Q: What does r2SCAN meta-GGA give for LaBiO3 (R3c, No. 161) (at 300 kelvin)?
A: The frequency below which heat is carried (50%) is 39 cm-1 and the frequency below which heat is carried (90%) is 152 cm-1.

Q: What does r2SCAN meta-GGA give for AuAlS2 (P6_3/mmc, No. 194) (at 300 kelvin)?
A: The frequency below which heat is carried (50%) is 69 cm-1 and the frequency below which heat is carried (90%) is 196 cm-1.

Q: What does r2SCAN meta-GGA give for Sr2Mg17 (P6_3/mmc, No. 194) (at 300 kelvin)?
A: The frequency below which heat is carried (50%) is 48 cm-1 and the frequency below which heat is carried (90%) is 146 cm-1.

Q: What does r2SCAN+rVV10 give for C6H4Cl2N2NiO (P2/c, No. 13) (at 300 kelvin)?
A: The frequency below which heat is carried (50%) is 59 cm-1 and the frequency below which heat is carried (90%) is 172 cm-1.